Computed values

harmonic transition-state theory on optB88-vdW//rev-vdW-DF2 gives the reaction Ru(cod)(CO)3* → Ru(cod)(CO)2* + CO* on Ru(0001) precovered with 10.1 H per nm² (1.59 nm² cell, cod: 1,5-cyclooctadiene) (remark: the same calculation in rev-vdW-DF2 missed its lab check on clean surfaces' barriers; the search may have missed a lower arrangement of the layer; may be too fast, as any rise to the separated fragments isn't counted) a log₁₀ of the reaction probability per gas-surface collision at 300 °C, without blocking by the layer of 0.0.
harmonic transition-state theory on r2SCAN+rVV10//rev-vdW-DF2 gives the reaction Ir(MeCp)(chd)* → Ir(chd)* + (MeCp)* on Ir(211) precovered with 7.7 O per nm² (1.82 nm² cell, chd: 1,3-cyclohexadiene) (remark: the same calculation in rev-vdW-DF2 missed its lab check on clean surfaces' barriers; may be too fast, as any rise to the separated fragments isn't counted) a log₁₀ of the reaction probability per gas-surface collision at 300 °C, without blocking by the layer of 0.0.
harmonic transition-state theory on rev-vdW-DF2 predicts that the reaction Rh(EtCp)(cod)* → Rh(cyclo[CH2CH2CHCHCH2CHCHCH])(EtCp)* + H* on Rh(211) precovered with 7.9 NH per nm² (1.78 nm² cell, cod: 1,5-cyclooctadiene) (remark: this method missed its lab check on clean surfaces' barriers; any barrier to entering the layer is left out; may be too fast, as any rise to the separated fragments isn't counted) has a log₁₀ of the reaction probability per gas-surface collision at 300 °C, without blocking by the layer of -5.3.
harmonic transition-state theory on r2SCAN+rVV10//rev-vdW-DF2 predicts that the reaction Mo((CH3)3CN)2Cl2* → Mo(CH3C(CH2)(CH3)N)((CH3)3CN)Cl2* + H* on Mo(110) precovered with 6.8 Cl per nm² (1.75 nm² cell) (remark: the same calculation in rev-vdW-DF2 missed its lab check on clean surfaces' barriers; may be too fast, as any rise to the separated fragments isn't counted) has a log₁₀ of the reaction probability per gas-surface collision at 300 °C, without blocking by the layer of 0.0.
harmonic transition-state theory on RPBE//rev-vdW-DF2 gives Al(CH3)2Cl* → Al(CH3)2* + Cl* on RuAl(100), Al-terminated, 6.5 CH3 nm⁻² precoverage (1.07 nm² cell) (remark: the saddle has no imaginary mode on a rigid slab; the layer rearranges into a higher form than its reference, and a lower one may exist; may be too fast, as any rise to the separated fragments isn't counted) a log₁₀ of the reaction probability per gas-surface collision at 300 °C, without blocking by the layer of -31.1.
harmonic transition-state theory on r2SCAN+rVV10//rev-vdW-DF2 predicts that Nb(CH3)3Cl2* → Nb(CH3)3Cl* + Cl* on NbSi2(10-12), Si-terminated, 3.3 N(CH3)2 nm⁻² precoverage (1.53 nm² cell) (remark: the same calculation in rev-vdW-DF2 missed its lab check on clean surfaces' barriers; the surface itself rearranges; the search may have missed a lower arrangement of the layer; may be too fast, as any rise to the separated fragments isn't counted) has a log₁₀ of the reaction probability per gas-surface collision at 300 °C, without blocking by the layer of -2.0.
harmonic transition-state theory on r2SCAN+rVV10//rev-vdW-DF2 gives the reaction Ni(iPr-dad)2* → Ni(CH3CH(CH3)NCHCHNC(CH3)CH3)(iPr-dad)* + H* on Ni/Si-terminated NiSi(111) precovered with 3.9 CH3 per nm² (1.54 nm² cell, iPr-dad: 1,4-diisopropyl-1,4-diazabutadiene) (remark: the same calculation in rev-vdW-DF2 missed its lab check on clean surfaces' barriers; any barrier to entering the layer is left out; may be too fast, as any rise to the separated fragments isn't counted) a log₁₀ of the reaction probability per gas-surface collision at 300 °C, without blocking by the layer of -0.4.
harmonic transition-state theory on RPBE//rev-vdW-DF2 gives Si3H8(ads) → SiH3SiH2(ads) + SiH3(ads) on the Si-terminated (111) surface of NiSi2 at a CH2CHCH2 precoverage of 5.2 nm⁻² (1.15 nm² cell) (remark: the layer has a lower arrangement that the search missed; the surface itself rearranges; the search may have missed a lower arrangement of the layer; no saddle, and the path may rise further) a log₁₀ of the reaction probability per gas-surface collision at 300 °C, without blocking by the layer of -31.8.
harmonic transition-state theory on RPBE//rev-vdW-DF2 gives the elementary step Ni(PF3)4* → Ni(PF3)3* + PF3* over the Al/Ni termination of NiAl(110) after deposition of 12.2 Al atoms per nm² (1.64 nm² cell) (remark: may be too fast, as any rise to the separated fragments isn't counted) a common logarithm of the reaction probability per molecule striking the surface from the gas at 300 °C of -20.2.
harmonic transition-state theory on r2SCAN+rVV10//rev-vdW-DF2 gives the dissociation of adsorbed Al(C2H5)3 into adsorbed Al(C2H5)2 and C2H5 on the Al/Sc-terminated Al3Sc(111) surface bearing 2.5 cyclopentadienyl (Cp) per nm² (2.03 nm² cell) (remark: the same calculation in rev-vdW-DF2 missed its lab check on clean surfaces' barriers; any barrier to entering the layer is left out; may be too fast, as any rise to the separated fragments isn't counted) a log₁₀ of the reaction probability per gas-surface collision at 300 °C, without blocking by the layer of -1.0.
harmonic transition-state theory on RPBE//rev-vdW-DF2 gives the reaction AlCl3* → AlCl2* + Cl* on Al-terminated γ-TiAl(110) precovered with 6.6 I per nm² (1.37 nm² cell) (remark: the barrier may be far too high, as the path may not begin at the reactant's lowest pose; the surface itself rearranges; may include a further rebuilding of the surface; any barrier to entering the layer is left out; may be too fast, as any rise to the separated fragments isn't counted) a log₁₀ of the reaction probability per gas-surface collision at 300 °C, without blocking by the layer of -14.3.
harmonic transition-state theory on r2SCAN+rVV10//rev-vdW-DF2 gives SiF4* ⟶ SiF3* + F* on a 14.8 nm⁻² F-precovered, Si-terminated Mo3Si(110) surface (1.35 nm² cell) (remark: the same calculation in rev-vdW-DF2 missed its lab check on clean surfaces' barriers; the layer has a lower arrangement that the search missed; the barrier may be too high, as the path starts above the reactants' lowest state; the surface itself rearranges; counts from the reactant's rearranged layer; the top may be too high, as its layer is in a higher form than the reactant's; may include a further rebuilding of the surface) a log₁₀ of the reaction probability per gas-surface collision at 300 °C, without blocking by the layer of -23.2.
harmonic transition-state theory on optB88-vdW//rev-vdW-DF2 predicts that the reaction WO2Cl2* → WO2Cl* + Cl* on Si-terminated tetragonal WSi2(112) precovered with 4.8 CH3 per nm² (1.24 nm² cell) (remark: the same calculation in rev-vdW-DF2 missed its lab check on clean surfaces' barriers; the barrier may be far too high, as the path may not begin at the reactant's lowest pose; the saddle has no imaginary mode on a rigid slab; the surface itself rearranges; the layer rearranges into a higher form than its reference, and a lower one may exist; may be too fast, as any rise to the separated fragments isn't counted) has a log₁₀ of the reaction probability per gas-surface collision at 300 °C, without blocking by the layer of -4.2.
harmonic transition-state theory on rev-vdW-DF2 predicts that the splitting of adsorbed SiCl4 into adsorbed SiCl3 and one Cl adatom on the Si-terminated (112) face of tetragonal MoSi2 precovered with chlorine at an areal density of 8.1 atoms/nm² (1.24 nm² cell) (remark: this method missed its lab check on clean surfaces' barriers; the layer has a lower arrangement that the search missed; the saddle has no imaginary mode on a rigid slab; the surface itself rearranges; the layer rearranges into a higher form than its reference, and a lower one may exist; may include a further rebuilding of the surface; the saddle is mainly another motion than the bond's breaking; may be too fast, as any rise to the separated fragments isn't counted) has a log₁₀ of the reaction probability per gas-surface collision at 300 °C, without blocking by the layer of -22.6.
harmonic transition-state theory on RPBE//rev-vdW-DF2 gives the reaction SiH3N(CH3)2* → N(CH3)2* + SiH3* on Si-terminated IrSi(011) (axes b < a < c) precovered with 3.8 N(CH3)2 per nm² (1.57 nm² cell) (remark: the layer rearranges into a higher form than its reference, and a lower one may exist; any barrier to entering the layer is left out; only an estimate, as no saddle converged; may be too fast, as any rise to the separated fragments isn't counted) a log₁₀ of the reaction probability per gas-surface collision at 300 °C, without blocking by the layer of -23.5.
harmonic transition-state theory on RPBE//rev-vdW-DF2 predicts that the reaction SiH3CH3* → CH3* + SiH3* on Si-terminated PtSi(011) (axes b < a < c) precovered with 5.1 F per nm² (1.58 nm² cell) has a log₁₀ of the reaction probability per gas-surface collision at 300 °C, without blocking by the layer of -28.4.
harmonic transition-state theory on rev-vdW-DF2 predicts that the reaction Cu(Me-amd)* → Cu(CH3NC(CH3)NCH2)* + H* on Al-terminated θ-CuAl2(001) precovered with 15.7 Al per nm² (1.46 nm² cell, Me-amd: N,N'-dimethylacetamidinate) (remark: this method missed its lab check on clean surfaces' barriers; the surface itself rearranges; no saddle was found on the path; may be too fast, as any rise to the separated fragments isn't counted) has a common logarithm of the reaction probability per molecule striking the surface from the gas at 300 °C of 0.0.
harmonic transition-state theory on r2SCAN+rVV10//rev-vdW-DF2 gives the elementary step SiHCl3* → SiCl3* + H* on CoSi(100) (Co/Si termination, PF3 precoverage 4.3 nm⁻²) (1.17 nm² cell) (remark: the same calculation in rev-vdW-DF2 missed its lab check on clean surfaces' barriers; the slab's lower magnetic state isn't used; may be too fast, as any rise to the separated fragments isn't counted) a log₁₀ of the reaction probability per gas-surface collision at 300 °C, without blocking by the layer of 0.0.
harmonic transition-state theory on optB88-vdW//rev-vdW-DF2 predicts that SiH2I2* → SiH2I* + I* on Si-terminated C54-TiSi2(111) with preadsorbed N(CH3)2 at 3.7 nm⁻² (1.36 nm² cell) (remark: the same calculation in rev-vdW-DF2 missed its lab check on clean surfaces' barriers; the layer rearranges into a higher form than its reference, and a lower one may exist; any barrier to entering the layer is left out) has a log₁₀ of the reaction probability per gas-surface collision at 300 °C, without blocking by the layer of -5.4.